Computed values

2H-WS2 (P63/mmc), interstitial C by r²SCAN+rVV10 with HSE06 band edges => zero-phonon transition energy for electron capture by the q = 0 defect 0.95 eV, relaxation energy for electron capture in charge state 0 0.50 eV, average vibrational quantum for electron capture by a centre of charge 0 24 meV, lower limit of the Huang-Rhys parameter for electron capture at q = 0 21.2, classical CC-diagram barrier to nonradiative electron trapping by a defect of charge 0 0.10 eV, PL peak position for radiative electron capture by the 0 charge state 0.45 eV
(110)-oriented spinel V₂CuS₄ surface, outermost layer CuVS₂, subsurface S and, on the other side, outermost layer S, subsurface V by r²SCAN => mean surface excess energy per unit area 0.67 J/m^2, mean tensile surface stress averaged over in-plane directions 0.8 N/m
BiLuSe₃ (R3m) by r²SCAN+rVV10 => relaxation strain of the exfoliated layer 0.2 %, interlayer d-spacing of the bulk 9.67 Å, shortest distance between atoms in adjacent layers 3.75 Å
MgB₉N (R3̄m), Va_N⁰ defect, N-rich regime by r²SCAN => defect formation energy without geometry optimisation 6.48 eV
(213̄4)-oriented Ba₂SeS surface (R3̄m), outermost layer Ba₂SeS, subsurface Ba₂SeS, from the bulk band edges by r²SCAN+rVV10 => electron affinity 2.26 eV
(101̄1)-oriented Al₃Y₉O₂ surface (P3̄m1), outermost layer Y₆O₂, subsurface Y₃Al₃ by r²SCAN => work function 3.30 eV
BiAlSe (P21/m) by HSE06 => calculated energy band gap of an isolated layer 1.59 eV
alpha-trisilicon tetranitride, Pᵢ defect by HSE06 (remark: further charges may be stable) => (3+/2+) defect level above the top of the valence band 0.75 eV, (3+/2+) defect level below the bottom of the conduction band 5.38 eV, (2+/+) defect level above the top of the valence band 1.82 eV, (2+/+) defect level below the bottom of the conduction band 4.31 eV, (+/0) defect level above the top of the valence band 2.54 eV, (+/0) defect level below the bottom of the conduction band 3.59 eV
zinc-blende gallium monoarsenide (F4̄3m), Va_As–B_Ga pair by HSE06 (remark: B_Ga–v_As can rearrange into a lower defect; v_As can rearrange into a lower defect) => binding energy E_b (E_F at the VBM, isolated defects minus complex) 0.17 eV, binding energy E_b (E_F at midgap, isolated defects minus complex) 0.08 eV, binding energy E_b (neutral pair from neutral constituents, isolated defects minus complex) 0.06 eV
alpha-AgF2 (Pbca), (010) surface, ending in F over Ag, from the bulk band edges by HSE06 => electron affinity 6.55 eV
ZnP₂S₆ (C2/c), Cl_S defect, 8f (0.11, 0.09, 0.59) by r²SCAN with HSE06 band edges => emission FWHM at 300 K for electron capture in charge state 0 0.54 eV
Bi₂Mg₂Ba (P3̄m1), Mg_Ba defect, at the chemical potential limit most favorable to the defect by r²SCAN+rVV10 with HSE06 band edges => E_form (E_F at midgap) 0.49 eV
GaZn₂PN₄ (I4̄), Ga_Zn defect, Wyckoff site 2a, x = 0, y = 0, z = 0 by r²SCAN with HSE06 band edges => (+/0) defect level above the top of the valence band 3.84 eV, (+/0) defect level below the bottom of the conduction band 0.04 eV
(101̄2)-oriented ScAgSe₂ surface (P3̄m1), outermost layer Se, subsurface AgSc by r²SCAN => surface energy per unit area 0.35 J/m^2
In2TiO5 (Pnma), Sn on In's site, site 4c at 0.17 0.25 0.74, in the growth that favours it most by r²SCAN with HSE06 band edges => E_form (E_F at midgap) -1.22 eV
(100)-oriented Au₄HfY surface (P4/mmm), outermost layer a half-occupied layer of YAu₂, subsurface HfAu₂ by r²SCAN => surface energy per unit area 1.64 J/m^2
Bi₂DyO₄I (P4/mmm), Te_I defect by r²SCAN with HSE06 band edges (remark: 4f levels left out) => (0/-) defect level above the top of the valence band 1.18 eV, (0/-) defect level below the bottom of the conduction band 0.99 eV
FeSrC (P4/nmm) by r²SCAN+rVV10 => E_form 0.06 eV atom⁻¹
Ni₀.₇₅Cr₀.₂₅O (Fm3̄m), randomly substituted solid solution by r²SCAN+U (remark: The cell didn't keep the structure that is given, since it was strained by 4%, so its values are those of a distorted form) => E_form -1.32 eV atom⁻¹
rock-salt scandium monosulphide (Fm3̄m), phosphorus dissolved at low concentration by r²SCAN (remark: it replaces S) => solution energy E_sol at solute saturation 0.05 eV, volume change ΔV 3.2 Å³ per solute atom
(114)-oriented PbLi₃KO₄ surface (P1̄), outermost layer PbLi3KO4, subsurface PbLi3KO4 by r²SCAN => Δz of surface Pb (positive away from the slab center) -0.11 Å, Δz of surface K (positive away from the slab center) -0.04 Å
bixbyite diindium trioxide (Ia3̄), Oᵢ–Ga_In pair by HSE06 => binding energy E_b (Ga_In⁰ + Oᵢ²⁺ -> (Ga_In–Oᵢ)²⁺, isolated defects minus complex) 0.61 eV, binding energy E_b (Ga_In⁰ + Oᵢ⁺ -> (Ga_In–Oᵢ)⁺, isolated defects minus complex) 0.54 eV, binding energy E_b (Ga_In⁰ + Oᵢ⁰ -> (Ga_In–Oᵢ)⁰, isolated defects minus complex) 0.45 eV
ThSrRb₂S₄ (P2/m), Rb_Sr defect by r²SCAN+rVV10 with HSE06 band edges (remark: further charges may be stable) => N_unpaired (q = 0) 1, N_unpaired (q = -1) 0.00
(100)-oriented Sm(IO₃)₃·2H₂O surface (P1̄), outermost layer a half-occupied layer of O, subsurface a half-occupied layer of O and O, from the bulk band edges by r²SCAN+rVV10 (remark: 4f levels left out) => ionization energy 8.06 eV